First-principles data

Task: estimate the r2SCAN+rVV10 result for NaCuTe in P63/mmc.
Answer: shear modulus 22 GPa and elastic modulus 55 GPa